Simulation summary

formula; symmetry; method; remark; result
Zr3Al; Pm-3m; DFT (r2SCAN); -; "maximum phonon frequency 262 cm-1; average phonon wavenumber 169 cm-1; first-moment Debye temperature 325 K; widest phononic band gap 34 cm-1; zero-point energy 31.5 meV per atom; c_v at 298 K 0.312 J/(g K)"
Ta3W; Immm; DFT (r2SCAN); -; "maximum phonon frequency 189 cm-1; average phonon wavenumber 137 cm-1; first-moment Debye temperature 264 K; widest phononic band gap 0 cm-1; zero-point energy 25.6 meV per atom; c_v at 298 K 0.132 J/(g K)"
hexagonal Ba3HfIr2O9 (barium hafnium iridium oxide); P63/mmc, #194; DFT (r2SCAN); may be too low, without LO-TO splitting; maximum phonon frequency 800 cm-1
Ca2Zn2As3; C2/m; DFT (r2SCAN); -; "maximum phonon frequency 254 cm-1; average phonon wavenumber 150 cm-1; first-moment Debye temperature 288 K; widest phononic band gap 0 cm-1; zero-point energy 27.9 meV per atom; c_v at 298 K 0.382 J/(g K)"